Calculated properties

A Ga atom (bonded to 5 O; 3.83 Å from the defect) at an O vacancy (charge +2; the missing O was bonded to 1 In, 1 Ga and 1 Zn; nearest metals In at 2.1 Å, Ga at 2.3 Å, Zn at 2.4 Å, In at 3.0 Å and In at 3.4 Å) in amorphous InGaZnO4 was studied in r2SCAN meta-GGA (remark: not checked against measurements; a learned potential made the glass; without the cell's charged background, about 0.2 eV higher per unit of positive charge; with the core hole its sign may differ), where its initial-state contribution to the Ga 1s binding energy shift from the average over Ga atoms in the defect-free film equals 0.20 eV and its Ga 1s binding energy shift in the initial-state approximation, relative to the same atom without the defect equals 0.09 eV.